## CsFeOsO6 [P312, no. 149]
r²SCAN+U results
average QTAIM atomic volume of Cs: 36.8 Å³
average QTAIM atomic volume of Fe: 7.8 Å³
average QTAIM atomic volume of Os: 9.2 Å³
average QTAIM atomic volume of O: 15.7 Å³

## LaGa2 [P6/mmm]
DFT (r2SCAN) results
V_zz at the La nucleus: 3.88 ×10²¹ V/m²
quadrupole asymmetry parameter for lanthanum: 0.00
magnitude of the La quadrupole coupling constant: 19.3 MHz
highest nuclear quadrupole resonance frequency of lanthanum: 4.14 MHz
V_zz at the Ga nucleus: -0.21 ×10²¹ V/m²
quadrupole asymmetry parameter for gallium: 0.00